Simulation summary

Crystal, Method, Remark, Result
"splitting of surface-bound SiH₂ into surface-bound SiH and one hydrogen adatom on the nickel/silicon-terminated (010) face of NiSi (b the shortest axis, c the longest)", harmonic transition-state theory on optB88-vdW//rev-vdW-DF2, the same calculation in rev-vdW-DF2 missed its lab check on barriers; the saddle has no imaginary mode on a rigid slab, "log10 of the forward rate constant in s⁻¹ (200 °C) 11.3; log10 of the forward rate constant in s⁻¹ (300 °C) 11.5; log10 of the forward rate constant in s⁻¹ (400 °C) 11.7; log10 of the backward rate constant in s⁻¹ (300 °C, per site at unit coverages) 9.9"
the reaction CHC(O)O* → CO2* + CH* on Ir(111), harmonic transition-state theory on RPBE//rev-vdW-DF2, -, "log10 of the forward rate constant in s⁻¹ (200 °C) 7.1; log10 of the forward rate constant in s⁻¹ (300 °C) 8.3; log10 of the forward rate constant in s⁻¹ (400 °C) 9.1; log10 of the backward rate constant in s⁻¹ (300 °C, per site at unit coverages) -3.8"
reaction Ti(CH₃)₂Cl₂* + H* → Ti(CH₃)Cl₂* + CH₄* on Al-terminated γ-TiAl(110), harmonic transition-state theory on RPBE//rev-vdW-DF2, -, "log10 of the forward rate constant in s⁻¹ (200 °C, per site at unit coverages) -2.1; log10 of the forward rate constant in s⁻¹ (300 °C, per site at unit coverages) 0.6; log10 of the forward rate constant in s⁻¹ (400 °C, per site at unit coverages) 2.5"
the reaction CHC* → CH* + C* on Si-terminated PtSi(011) (axes b < a < c), harmonic transition-state theory on r2SCAN+rVV10//rev-vdW-DF2, "the same calculation in rev-vdW-DF2 missed its lab check on barriers; the surface itself rearranges; only an estimate, as no saddle converged", "log10 of the forward rate constant in s⁻¹ (200 °C) -16.9; log10 of the forward rate constant in s⁻¹ (300 °C) -12.0; log10 of the forward rate constant in s⁻¹ (400 °C) -8.5; log10 of the backward rate constant in s⁻¹ (300 °C, per site at unit coverages) 5.5"